Calculated properties

Task: estimate the HSE06 hybrid DFT result for a N(O)-N(O) pair in monoclinic HfO2 (charge +1, spin 1/2, on the O site with 3 Hf at a mean 2.08 Å and the O site with 3 Hf at a mean 2.08 Å, about C1 symmetry, nucleus: Hf with 5 O at 2.09 to 2.17 Å and 2 N at 2.10 to 2.19 Å, 2.1 Å from the atom with the most spin) (remark: the isotropic part lacks core polarization).
Answer: ¹⁷⁷Hf principal hyperfine coupling constant (smallest in magnitude) -7.22 MHz, intermediate-magnitude principal value of the ¹⁷⁷Hf hyperfine tensor -11.6 MHz and ¹⁷⁷Hf principal hyperfine coupling constant (largest in magnitude) -12.3 MHz